Calculations on gaseous ReCl4 with PBE0-D3(BJ) (remark: a ground state's spin is unsure) yield an energy of the doublet relative to the quartet of 21.0 kJ/mol. With RPBE//rev-vdW-DF2, we obtain for an adlayer of (CH3)3CN on Mo/Si-terminated tetragonal MoSi2(110) (1.61 nm² cell) (remark: not checked against measurements) a Ē_f per adsorbate (θ = 0.6 nm⁻², zero of energy: CH4(g), NH3(g), H2(g)) of 3.13 eV, a Ē_f per adsorbate (θ = 1.2 nm⁻², zero of energy: CH4(g), NH3(g), H2(g)) of 3.17 eV, a Ē_f per adsorbate (θ = 1.9 nm⁻², zero of energy: CH4(g), NH3(g), H2(g)) of 3.22 eV, a Ē_f per adsorbate (θ = 2.5 nm⁻², zero of energy: CH4(g), NH3(g), H2(g)) of 3.55 eV and a Ē_f per adsorbate (θ = 3.1 nm⁻², zero of energy: CH4(g), NH3(g), H2(g)) of 3.88 eV. With RPBE, we obtain for 6-atom Mg cluster on the W(110) surface (most stable configuration found, no reaction with the surface) (remark: the same calculation in r2SCAN+rVV10 missed its lab check; a larger cell may hold a lower, longer shape) a binding energy per atom relative to isolated adatoms (positive = bound) of 0.12 eV, a detachment energy of one atom to an isolated adatom of 0.21 eV, an energy per atom relative to the bulk metal of -0.55 eV, a per-atom atomization energy of the supported cluster, to free atoms and the bare surface of 1.88 eV, a fragmentation energy into adsorbed clusters of 4 and 2 atoms of 0.34 eV and a fragmentation energy into adsorbed clusters of 3 and 3 atoms of 0.32 eV. With rev-vdW-DF2 on r2SCAN+rVV10 geometries, we obtain for one Al adatom on freestanding perfect 1H-WSe2 monolayer with the in-plane lattice expanded by 2% biaxially (remark: the same calculation in r2SCAN+rVV10 missed its lab check; the saddle is unconfirmed) an energy of the transition state for crossing the sheet, with the free atom as zero of 0.72 eV. With r²SCAN, we obtain for an O atom (bonded to 3 In and 1 Ga; 3.54 Å from the defect) at interstitial H (charge +1; as a hydroxyl; nearest metals Zn at 2.5 Å, Zn at 2.5 Å, In at 2.5 Å, Ga at 2.8 Å and Ga at 2.8 Å) in a-InGaZnO (In:Ga:Zn = 4:2:3) (remark: such values missed their lab check; a learned potential made the glass) a ¹⁷O quadrupolar coupling constant C_Q of -2.38 MHz and a quadrupole asymmetry parameter η of 0.66. Calculations on a surface Zr atom (bonded to 6 O; 1.4 Å below the adsorbate-free surface's top heavy atom) beside intact adsorbed SiMe3(NMe2) on hydroxylated m-ZrO2(-111) at a bridging OH coverage of 4.5 nm⁻² (at a coverage of 0.75/nm²) with PBEsol ΔSCF on r2SCAN+rVV10 geometries (remark: its lab check passed, but had no case like this; a bond of the surface opens; less sure for a transition metal in a compound) yield a Zr 3d5/2 binding energy shift relative to the substrate peak of 0.26 eV. With GGA-PBEsol, we obtain for Ag_{i} in alpha-alumina in R-3c, rhombohedral (at the global minimum of its migration energy profile) (remark: a rival form or path lies close; not checked against measurements) a relaxation volume (charge state +1, electron reservoir at the VBM) of 22.1 Å^3 and a relaxation volume for q = +1, EF at the CBM of 30.3 Å^3. With r2SCAN+rVV10, we obtain for SiH3 adsorbed on α-quartz SiO2(0001) with 9.7 × 10¹⁴ geminal silanols per cm² (molecular adsorption, coverage 0.70 nm⁻²) a shortest nonbonded H···Si distance between adsorbate H and surface Si of 3.12 Å and a largest-magnitude change in Si-H bond length on adsorption (signed) of 0.001 Å. With transition-state theory on rev-vdW-DF2//r2SCAN+rVV10, we obtain for the reaction HfCp(NMe2)3 → Hf(C5H5)(NMe2)2* + NMe2* (HfCp(NMe2)3 = (cyclopentadienyl)tris(dimethylamido)hafnium) at a full inhibitor layer of pyridine (bound by pyridine → C5H4N* + ½ H2; 4.7 per nm²), less one molecule per cell, on bare Cu(111) (1.48 nm² cell, gas at 10 Pa) (remark: not checked against measurements; from a constrained structure, not a true saddle; the final products' energy is unknown; with estimated vibrations) a log10(net TOF / s⁻¹) at 150 °C, without competing reactions of -34.0, a log10(net TOF / s⁻¹) at 250 °C, without competing reactions of -28.6 and a log10(net TOF / s⁻¹) at 350 °C, without competing reactions of -24.8. Calculations on SiH2CH3* decomposition to CH3* + SiH2* on an Si-terminated IrSi(011) slab with axes labelled so that b < a < c with rev-vdW-DF2 (remark: this method missed its lab check) yield an activation energy from the adsorbed reactant of 0.86 eV. Calculations on PrAlO3 crystallized in a perovskite lattice (R-3c, stress-free) with r2SCAN+rVV10 (remark: not checked against measurements) yield an Al effective coordination number of 6, a maximum displacement of aluminum atoms from their ideal sites of 0.00 Å and a maximum displacement of oxygen atoms from their ideal sites of 0.22 Å. Calculations on the Mg–Ar pair (neutral atoms, isolated) (lowest-energy electronic solution found, vs. two non-interacting atoms) with scalar-relativistic ωB97M-V (remark: not checked against measurements) yield a potential energy of interaction with the atoms 0.4 Å apart of 1056.1 eV, a potential energy of interaction with the atoms 0.45 Å apart of 785.8 eV, a potential energy of interaction with the atoms 0.5 Å apart of 580.5 eV, a potential energy of interaction with the atoms 0.6 Å apart of 333.2 eV, a potential energy of interaction with the atoms 0.7 Å apart of 205.7 eV and a potential energy of interaction with the atoms 0.8 Å apart of 135.9 eV.